Simulation summary

## InAlP2 (P-4m2) with Sn on 12.5% of the In sites (1.4×10²¹ cm⁻³), ordered alloy, periodic array of neutral dopants, at the undoped r2SCAN lattice, no spin-orbit coupling
HSE06 on r²SCAN geometries results
remark: this method missed its lab check
theoretical change in the band gap on doping (between the host-like band edges): -0.055 eV

## crystalline BP (F-43m) containing 6.25 Si_B impurities per hundred B sites (2.7×10²¹ cm⁻³), periodic dopants in the neutral charge state, lattice vectors of the r2SCAN-relaxed undoped host, spin-orbit effects omitted
HSE06 on r²SCAN geometries results
remark: this method missed its lab check
theoretical change in the band gap on doping (between the host-like band edges): -0.179 eV

## N-substituted Si₃Ge (P-4m2, 0.694% of Si atoms replaced, dopant density 2.5×10²⁰ cm⁻³), ordered alloy, neutral dopants repeated periodically, site with 4 Si neighbors, r2SCAN lattice constants of the undoped host, site symmetry m (Cs), SOC neglected
LAK on r²SCAN geometries results
remark: not checked against measurements; other states lie between the host-like edges
theoretical change in the band gap on doping (between the host-like band edges): 0.011 eV

## ZnTe:As (F-43m, N_As = 5.6×10²⁰ cm⁻³, 3.12% of Te sites), ordered doping with neutral centers, lattice parameters constrained to undoped r2SCAN+rVV10 values, excluding spin-orbit coupling
r2SCAN results
remark: the same calculation in HSE06 missed its lab check
theoretical change in the band gap on doping (between the host-like band edges): -0.056 eV

## Ta-doped 2H-MoTe₂ (P63/mmc) with 2% of Mo sites substituted (2.6×10²⁰ cm⁻³), bulk layered compound, periodic impurities in the neutral charge state, lattice vectors from r2SCAN+rVV10 before doping, SOC off
r²SCAN on r²SCAN+rVV10 geometries results
remark: the same calculation in HSE06 missed its lab check
theoretical change in the band gap on doping (between the host-like band edges): -0.015 eV

## InAs:Y (F-43m, N_Y = 5.6×10²⁰ cm⁻³, 3.12% of In sites), ordered doping with neutral centers, lattice parameters constrained to undoped r2SCAN+rVV10 values, excluding spin-orbit coupling
TASK on r²SCAN geometries results
remark: the same calculation in HSE06 missed its lab check
theoretical change in the band gap on doping (between the host-like band edges): 0.158 eV

## crystalline ZnSe (F-43m) containing 6.25 Na_Zn impurities per hundred Zn sites (1.4×10²¹ cm⁻³), periodic dopants in the neutral charge state, lattice vectors of the r2SCAN-relaxed undoped host, spin-orbit effects omitted
r2SCAN results
remark: the same calculation in HSE06 missed its lab check
theoretical change in the band gap on doping (between the host-like band edges): 0.112 eV

## BAs (F-43m) with Ge on 3.12% of the B sites (1.1×10²¹ cm⁻³), periodic array of neutral dopants, at the undoped r2SCAN lattice, no spin-orbit coupling
HSE06 on r²SCAN geometries results
remark: this method missed its lab check
theoretical change in the band gap on doping (between the host-like band edges): -0.104 eV

## α-Ga2O3 (R-3c) with Hf on 6.25% of the Ga sites (2.6×10²¹ cm⁻³), periodic array of neutral dopants, at the undoped r2SCAN lattice, no spin-orbit coupling
TASK on r²SCAN geometries results
remark: the same calculation in HSE06 missed its lab check
theoretical change in the band gap on doping (between the host-like band edges): 0.197 eV

## CdTe:Br (F-43m, N_Br = 2.3×10²⁰ cm⁻³, 1.56% of Te sites), ordered doping with neutral centers, lattice parameters constrained to undoped r2SCAN+rVV10 values, excluding spin-orbit coupling
LAK on r²SCAN geometries results
remark: the same calculation in HSE06 missed its lab check
theoretical change in the band gap on doping (between the host-like band edges): -0.043 eV

## BAs:Zn (F-43m, N_Zn = 5.7×10²⁰ cm⁻³, 1.56% of B sites), periodic dopants in the neutral charge state, lattice vectors of the r2SCAN-relaxed undoped host, spin-orbit effects omitted
TASK on r²SCAN geometries results
remark: the same calculation in HSE06 missed its lab check
theoretical change in the band gap on doping (between the host-like band edges): -0.126 eV

## cubic SrTiO₃ (Pm-3m) with Ce/(Ce+Ti) = 12.5% (2.1×10²¹ cm⁻³), periodic dopants in the neutral charge state, lattice vectors of the r2SCAN-relaxed undoped host, spin-orbit effects omitted
HSE06 on r²SCAN geometries results
remark: this method missed its lab check; forms that distort the whole host were lower; other states lie between the host-like edges
theoretical change in the band gap on doping (between the host-like band edges): 0.190 eV

## AlAs (F-43m) with Si on 1.56% of the Al sites (3.4×10²⁰ cm⁻³), periodic array of neutral dopants, at the undoped r2SCAN lattice, no spin-orbit coupling
HSE06 on r²SCAN geometries results
remark: this method missed its lab check
theoretical change in the band gap on doping (between the host-like band edges): -0.033 eV

## InP:B (F-43m, N_B = 6.1×10²⁰ cm⁻³, 3.12% of In sites), ordered doping with neutral centers, lattice parameters constrained to undoped r2SCAN+rVV10 values, excluding spin-orbit coupling
LAK on r²SCAN geometries results
remark: the same calculation in HSE06 missed its lab check
theoretical change in the band gap on doping (between the host-like band edges): -0.206 eV

## GaN (P63mc) with Cl on 2.78% of the N sites (1.2×10²¹ cm⁻³), periodic array of neutral dopants, at the undoped r2SCAN lattice, no spin-orbit coupling
HSE06 on r²SCAN geometries results
remark: this method missed its lab check
theoretical change in the band gap on doping (between the host-like band edges): -0.213 eV

## crystalline SiGe (F-43m) containing 6.25 Zn_Si impurities per hundred Si sites (1.5×10²¹ cm⁻³), atomically ordered alloy, neutral dopants on a regular lattice, r2SCAN cell of the dopant-free crystal, SOC off
r2SCAN results
remark: the same calculation in HSE06 missed its lab check
theoretical change in the band gap on doping (between the host-like band edges): -0.227 eV

## Zn₂SnO₄ (P₄₁₂₂) doped with 3.1×10^21 cm^-3 Hf on Sn sites (25% substitution), periodic dopants in the neutral charge state, lattice vectors of the r2SCAN-relaxed undoped host, spin-orbit effects omitted
HSE06 on r²SCAN geometries results
remark: this method missed its lab check
theoretical change in the band gap on doping (between the host-like band edges): 0.298 eV

## O-doped 2H-MoS₂ (P63/mmc) with 1% of S sites substituted (3.7×10²⁰ cm⁻³), bulk layered compound, periodic impurities in the neutral charge state, lattice vectors from r2SCAN+rVV10 before doping, SOC off
TASK on r²SCAN+rVV10 geometries results
remark: the same calculation in HSE06 missed its lab check; other states lie between the host-like edges; the band edge that is followed isn't the host's outermost in this method
theoretical change in the band gap on doping (between the host-like band edges): 0.002 eV

## Sn_Ge-doped rutile-type GeO₂ (P42/mnm) at 2.08% Ge-site occupancy (7.5×10^20 cm^-3), periodic dopants in the neutral charge state, lattice vectors of the r2SCAN-relaxed undoped host, spin-orbit effects omitted
r2SCAN results
remark: the same calculation in HSE06 missed its lab check
theoretical change in the band gap on doping (between the host-like band edges): 0.049 eV

## R3m-phase InGaZnO₄ doped on the In site at V/(V + In) = 11.1 at.% (1.4×10²¹ V atoms/cm³), crystal with separate Ga and Zn layers, neutral dopants in a periodic supercell, undoped r2SCAN lattice parameters, Cs site symmetry, without SOC
r2SCAN results
remark: not checked against measurements; another form is close in energy, and other methods may prefer it; the relaxation didn't fully converge; other states lie between the host-like edges
theoretical change in the band gap on doping (between the host-like band edges): 0.112 eV

## AlAs (F-43m) with O on 3.12% of the As sites (6.8×10²⁰ cm⁻³), periodic array of neutral dopants, at the undoped r2SCAN lattice, site symmetry 3m, no spin-orbit coupling
r2SCAN results
remark: not checked against measurements; other states lie between the host-like edges
theoretical change in the band gap on doping (between the host-like band edges): 0.086 eV

## Te-substituted Si₃Ge (P-4m2, 1.04% of Si atoms replaced, dopant density 3.8×10²⁰ cm⁻³), ordered-alloy crystal, periodically repeated neutral dopant, C2v site next to 2 Si and 2 Ge, fixed undoped r2SCAN cell, no spin–orbit coupling
HSE06 on r²SCAN geometries results
remark: this method missed its lab check; another form is close in energy, and other methods may prefer it; its carriers are neither clearly free nor bound
theoretical change in the band gap on doping (between the host-like band edges): -0.031 eV

## crystalline GaSb (F-43m) containing 6.25 Te_Sb impurities per hundred Sb sites (1.1×10²¹ cm⁻³), ordered doping with neutral centers, lattice parameters constrained to undoped r2SCAN+rVV10 values, excluding spin-orbit coupling
HSE06 on r²SCAN geometries results
remark: this method missed its lab check
theoretical change in the band gap on doping (between the host-like band edges): -0.046 eV

## Ce_Zn-doped MgZnO₂ (Pmc2_1, 3.12% of Zn sites, 6.6×10^20 cm^-3), atomically ordered alloy, neutral dopants on a regular lattice, r2SCAN cell of the dopant-free crystal, SOC off
TASK on r²SCAN geometries results
remark: the same calculation in HSE06 missed its lab check
theoretical change in the band gap on doping (between the host-like band edges): -0.019 eV

## In-doped GaN (P63mc, 6.25% of Ga sites substituted, 2.7×10²¹ cm⁻³), periodic dopants in the neutral charge state, lattice vectors of the r2SCAN-relaxed undoped host, spin-orbit effects omitted
TASK on r²SCAN geometries results
remark: the same calculation in HSE06 missed its lab check
theoretical change in the band gap on doping (between the host-like band edges): -0.156 eV

## anatase TiO₂ (I41/amd) with Si at 3.12% of the Ti positions and a dopant density of 9.1 × 10²⁰ /cm³, periodic dopants in the neutral charge state, lattice vectors of the r2SCAN-relaxed undoped host, spin-orbit effects omitted
TASK on r²SCAN geometries results
remark: the same calculation in HSE06 missed its lab check; other states lie between the host-like edges
theoretical change in the band gap on doping (between the host-like band edges): 0.020 eV

## orthorhombic Pmc2₁ MgZnO₂ with Cl at 1.3×10²¹ cm⁻³ on 3.12% of O sites, ordered alloy, periodic array of neutral dopants, site beside 2 Mg and 2 Zn, at the undoped r2SCAN lattice, site symmetry m, no spin-orbit coupling
HSE06 on r²SCAN geometries results
remark: this method missed its lab check; another form is close in energy, and other methods may prefer it
theoretical change in the band gap on doping (between the host-like band edges): -0.075 eV

## InSb:Zn (F-43m, N_Zn = 9.0×10²⁰ cm⁻³, 6.25% of In sites), ordered doping with neutral centers, lattice parameters constrained to undoped r2SCAN+rVV10 values, excluding spin-orbit coupling
TASK on r²SCAN geometries results
remark: the same calculation in HSE06 missed its lab check
theoretical change in the band gap on doping (between the host-like band edges): 0.010 eV

## crystalline GaSb (F-43m) containing 6.25 Si_Ga impurities per hundred Ga sites (1.1×10²¹ cm⁻³), ordered doping with neutral centers, lattice parameters constrained to undoped r2SCAN+rVV10 values, excluding spin-orbit coupling
r2SCAN results
remark: the same calculation in HSE06 missed its lab check
theoretical change in the band gap on doping (between the host-like band edges): -0.084 eV

## Si-substituted GaAlAs₂ (P-4m2, 6.25% of Al atoms replaced, dopant density 6.8×10²⁰ cm⁻³), atomically ordered alloy, neutral dopants on a regular lattice, r2SCAN cell of the dopant-free crystal, SOC off
LAK on r²SCAN geometries results
remark: the same calculation in HSE06 missed its lab check
theoretical change in the band gap on doping (between the host-like band edges): -0.024 eV

## InSb:Ga (F-43m, N_Ga = 4.5×10²⁰ cm⁻³, 3.12% of In sites), ordered doping with neutral centers, lattice parameters constrained to undoped r2SCAN+rVV10 values, excluding spin-orbit coupling
TASK on r²SCAN geometries results
remark: the same calculation in HSE06 missed its lab check
theoretical change in the band gap on doping (between the host-like band edges): -0.042 eV

## 3C-SiC (F-43m) with Mg on 1.56% of the C sites (7.6×10²⁰ cm⁻³), periodic array of neutral dopants, at the undoped r2SCAN lattice, site symmetry 3m, no spin-orbit coupling
r2SCAN results
remark: not checked against measurements; another form is close in energy, and other methods may prefer it; other states lie between the host-like edges
theoretical change in the band gap on doping (between the host-like band edges): 0.096 eV